We ran DFT-r2SCAN on Sr4Ru3O12 (Pmn21) and found that its volume per atom is 13 A^3/atom.
We ran DFT-r2SCAN on LaNiPdSnSb (P4/nmm) and found that its partial DOS of Sb 5s states at E_F per eV and Sb atom is 0.027 and its partial DOS of Sb 5p states at E_F per eV and Sb atom is 0.35.
When InCrSe₂ (R3m) is calculated with DFT-r2SCAN, the barycentre of the filled part of the Se 4p band referenced to the Fermi energy is -3.42 eV.
We ran DFT-r2SCAN on CoRhIO₆ (P-31c) and found that its m*_DOS (electrons) is 0.74 m_e, its effective DOS N_c (T = 300 K) is 1.6e+19 cm⁻³, its energy separation to the next conduction band of the same spin is 0.54 eV, its effective hole mass is 5.1 m_e, its m_dh* is 12 m_e and its effective DOS N_v (T = 300 K) is 9.9e+20 cm⁻³.
We ran DFT-r2SCAN on Nb₂VMo₃ (P4/mmm) and found that its interband ε_2 at 3 eV is 20 and its interband ε_2 at 5 eV is 18.
We ran DFT-r2SCAN on NpCu₄Al₈ (I4/mmm) and found that its highest spin moment in any atom-centred sphere is 3.68 μ_B.
When Gd₃Zn₁₁ (Immm) is calculated with DFT-r2SCAN, the 5d orbital population per Gd atom (occupied states) is 3.0, the barycentre of the filled part of the Gd 5d band referenced to the Fermi energy is -2.21 eV, the 4f orbital population per Gd atom (occupied states) is 7.0, the barycentre of the filled part of the Gd 4f band referenced to the Fermi energy is -5.42 eV, the 3d orbital population per Zn atom (occupied states) is 10 and the barycentre of the filled part of the Zn 3d band referenced to the Fermi energy is -7.51 eV.
When AgCd₂AlSe₄ (I-42m) is calculated with DFT-HSE06, the computed minimum vertical gap between the valence and conduction bands is 1.85 eV and the computed energy gap including spin-orbit interaction is 1.79 eV.
When Ta₄ZnGeC₂ (P-6m2) is calculated with DFT-r2SCAN, the mean Bader effective charge Q_B of Ta is 1.42 e, the mean Bader effective charge Q_B of Zn is -0.65 e, the mean Bader effective charge Q_B of Ge is -0.98 e and the mean Bader effective charge Q_B of C is -2.03 e.
We ran DFT-r2SCAN on CaRh₆In₅ (Cmmm) and found that its ΔH_f is -0.5 eV per atom.
We ran r2SCAN shifted to the HSE06 gap on FeSb4 (C2221) and found that its long-wavelength index of refraction is 5.25, its ion-clamped dielectric constant is 27.6, its index of refraction n for 589 nm light is 5.23, its birefringence in the long-wavelength limit is 0.098, its birefringence at a wavelength of 589 nm is 0.186 and its energy at which direct absorption first reaches 1 per micrometre is 0.97 eV.
When C14H11F6N2OP (P-1) is calculated with r2SCAN+rVV10, the volume per atom is 10 A^3/atom.
When Ca₂Au₂Sn (P4/mbm) is calculated with DFT-r2SCAN, the 5d orbital population per Au atom (occupied states) is 9.8, the barycentre of the filled part of the Au 5d band referenced to the Fermi energy is -4.82 eV, the 5s orbital population per Sn atom (occupied states) is 1.8, the barycentre of the filled part of the Sn 5s band referenced to the Fermi energy is -7.07 eV, the 5p orbital population per Sn atom (occupied states) is 3.4 and the barycentre of the filled part of the Sn 5p band referenced to the Fermi energy is -2.20 eV.
When the 119Sn Mössbauer spectrum of LaAgSn2 (P4/nmm) is calculated with DFT-r2SCAN, the mean isomer shift δ with respect to CaSnO₃ or SnO₂ is 2.23 mm/s.
When Rb₄Pb₉ (P2₁/m) is calculated with r2SCAN shifted to the HSE06 gap, the computed onset–gap separation (E_onset − E_gap) is 0.18 eV, the energy at which direct absorption first reaches 10 per micrometre is 1.22 eV, the direct-transition absorption coefficient α(589 nm) is 48 per μm and the limiting efficiency of a 0.5-micrometre-thick solar cell based on the direct absorption spectrum is 17.3 %.
When La₈As₃Te₄S (R-3m) is calculated with r2SCAN+rVV10, the barycentre of the filled part of the S 3p band referenced to the Fermi energy is -4.57 eV.
We ran r2SCAN+U+rVV10 on MnMo₂O₈ (P-1) and found that its mean Bader effective charge Q_B of Mn is 2.06 e, its mean Bader effective charge Q_B of Mo is 2.81 e and its mean Bader effective charge Q_B of O is -0.96 e.
When Sc2WIr5B2 (P4/mbm) is calculated with DFT-r2SCAN, the DOS at the Fermi level is 0.51 per eV per atom.
When CaYCuTeS₂ (Cmcm) is calculated with DFT-r2SCAN, the elastic constant C44 is -0.2 GPa, the elastic constant C55 is 27.0 GPa and the elastic constant C66 is 25.7 GPa.
We ran DFT-r2SCAN on CoPd₂Se₄ (C2/m) and found that its shortest Co–Se distance is 2.40 Å and its shortest Pd–Se distance is 2.52 Å.
We ran DFT-r2SCAN on Ni₆GaAl₂ (P-3m1) and found that its mean Bader effective charge Q_B of Ni is -0.68 e, its mean Bader effective charge Q_B of Ga is 0.24 e and its mean Bader effective charge Q_B of Al is 1.92 e.
We ran DFT-r2SCAN on CaPd₃Zn₂ (P6/mmm) and found that its reflectance (λ = 450 nm) is 61 %, its reflectance (λ = 550 nm) is 64 %, its reflectance (λ = 633 nm) is 58 % and its reflectance (λ = 650 nm) is 58 %.
When Lu₂Te₃ (Fddd) is calculated with DFT-HSE06, the computed energy band gap is 1.1 eV.
When Ti2Ir (I4/mmm) is calculated with DFT-r2SCAN, the interband ε_2 at 0.5 eV is 33, the interband ε_2 at 0.75 eV is 41, the interband ε_2 at 1 eV is 36, the interband ε_2 at 1.25 eV is 35, the interband ε_2 at 1.5 eV is 30 and the interband ε_2 at 2 eV is 33.
When CsYGeBr₆ (P312) is calculated with r2SCAN+rVV10, the 5p orbital population per Cs atom (occupied states) is 6.0, the barycentre of the filled part of the Cs 5p band referenced to the valence band edge E_v is -7.12 eV, the 4d orbital population per Y atom (occupied states) is 1.7, the 4s orbital population per Ge atom (occupied states) is 2.0, the barycentre of the filled part of the Ge 4s band referenced to the valence band edge E_v is -5.69 eV and the 4p orbital population per Ge atom (occupied states) is 1.6.
When Er₂Al₃Si₂ (C2/m) is calculated with DFT-r2SCAN (remark: metallic, and in good metals electrons carry most of the heat), the ratio of bulk to shear moduli (K/G) is 1.31, the longitudinal acoustic velocity is 5.67 km/s, the transverse speed of sound is 3.49 km/s, the v_m is 3.85 km/s, the Θ_D is 433 K and the κ_min is 1.0 W/m·K.
When Th2Ga (I4/mcm) is calculated with DFT-r2SCAN, the elastic constant C11 is 114 GPa, the elastic constant C12 is 54.7 GPa, the elastic constant C13 is 57.2 GPa, the elastic constant C33 is 92.1 GPa, the elastic constant C44 is 40.4 GPa and the elastic constant C66 is 38.0 GPa.
We ran DFT-r2SCAN on V₃Ni₄Si₄ (Immm) and found that its logarithmic volume derivative of the magnetic moment is 1.99 and its bulk modulus (K) is 173 GPa.
When Y₂MgRu₂ (P4/mbm) is calculated with DFT-r2SCAN, the volume per atom is 21 A^3/atom.
We ran DFT-r2SCAN on NaSc₂PaO₆ (R3) and found that its m*_DOS (electrons) is 31 m_e, its effective DOS N_c (T = 300 K) is 4.4e+21 cm⁻³, its energy separation between the two lowest conduction bands is 0.40 eV, its effective hole mass is 4.1 m_e, its m_dh* is 11 m_e and its effective DOS N_v (T = 300 K) is 9.1e+20 cm⁻³.
We ran r2SCAN+rVV10 on Cs₂RbAcBr₆ (P2₁/c) and found that its mean Bader atomic volume of cesium is 41.1 Å³, its mean Bader atomic volume of rubidium is 28.6 Å³, its mean Bader atomic volume of actinium is 25.3 Å³ and its mean Bader atomic volume of bromine is 47.0 Å³.
When Ba₂TaN₃ (Cmce) is calculated with DFT-r2SCAN, the mean Bader atomic volume of barium is 26.2 Å³, the mean Bader atomic volume of tantalum is 12.3 Å³ and the mean Bader atomic volume of nitrogen is 19.2 Å³.